DFT results

With DD-PBE0, we obtain for O interstitial in amorphous In-Zn-O (In:Zn = 2:1) (at a site where it rests at charge 0 as a peroxide ion, with O bonded to In at 2.20 Å, In at 2.26 Å, and O bonded to In at 2.18 Å, In at 2.26 Å, In at 2.31 Å, Fermi level at the conduction band minimum, against ½O2) (remark: a learned potential made the glass; not checked against measurements, and a related check on crystals missed; a single hole may be bound too weakly; one site in one model) a formation energy of the defect in the -1 charge state of 0.34 eV.
Calculations on a short-circuited VN(111)/Al₀.₆₇Sc₀.₃₃N(0001)/VN(111) capacitor with a wurtzite film and N-terminated electrodes (8 cation layers, ordered alloy whose minority cations form zigzag chains, rocksalt VN pseudomorphic to the film, single ferroelectric domain, abrupt junctions) with spin-polarized r2SCAN+rVV10 on geometries relaxed without spin (remark: the same calculation in r2SCAN+rVV10 missed its lab check; an electrode reconstructed; sensitive to spin; includes any change in the interface's bonding) yield a change in electron Schottky barrier height on polarization reversal (P away from minus toward the electrode) of -0.02 eV.